DFT results

Crystal	Symmetry	Case	Functional	Site-averaged isomer shift δIS (CaSnO3 or SnO2 reference) [mm/s]
IrLaPdSn2	No. 129	tin-119 Mössbauer spectra	DFT-r2SCAN	1.66
GaPd3Sn4Y2	No. 115	tin-119 Mössbauer spectra	DFT-r2SCAN	1.66